DFT results

gas-phase reaction TaF3Cl2 → TaF3Cl + Cl by a collision-limit estimate on ωB97M(2)//PBE0-D3(BJ) (remark: not checked against measurements) => log10 of an upper bound on the high-pressure rate constant in s⁻¹ at 200 °C -27.1, log10 of an upper bound on the high-pressure rate constant in s⁻¹ at 300 °C -19.3, log10 of an upper bound on the high-pressure rate constant in s⁻¹ at 400 °C -13.8
ZnGaInO4 in P2/m, substitutional technetium on the gallium site, Ga and Zn ordered in rows, charge +2, spin 1, about Cs symmetry, nucleus: In with 6 O at 2.15 to 2.31 Å, 3.67 Å from the atom with the most spin by DD-PBE0 on HSE06 geometries (remark: the isotropic part lacks core polarization) => isotropic hyperfine coupling constant a_iso for ¹¹⁵In 11.6 MHz, anisotropic ¹¹⁵In hyperfine interaction constant b (A∥ = a + 2b) 1.87 MHz
bare Cu(111) surface, tetrakis(dimethylamido)hafnium adsorbed on a full inhibitor layer of pivalic acid (bound by tBuCOOH → C5H9O2* + ½ H2; 3.4 per nm²), 10 Pa gas pressure, 1.48 nm² cell by transition-state theory on rev-vdW-DF2//r2SCAN+rVV10 (remark: not checked against measurements; with estimated vibrations) => log10 θeq of the intact molecule at 250 °C, neglecting reactions -11.1
gaseous HfCl2(NHtBu), name: (tert-butylamido)dichlorohafnium by ωB97M-V//ωB97X-D3(BJ) (remark: not checked against measurements) => IP_ad (cation rearranges during geometry optimization) 6.38 eV